hexagonal silver oxide, (0001)-plane biaxial strain: +1.5% by r2SCAN meta-GGA → calculated VBM–CBM gap 0.00 eV [expt.: unstrained Ag2O (Pn-3m): band gap 1.2 eV (300 K)]
LaTiO₂S (space group P4/mmm) by MACE-MPA-0 (machine-learned potential) (remark: without LO-TO splitting) → highest Γ-point phonon frequency 380 1/cm
HgZnS2 (space group P63mc) by vdW-DF2 → B0 49 GPa
MnFe3Pt2Ni2 (space group Pmmm) by DFT (PBE) → calculated VBM–CBM gap 0.00 eV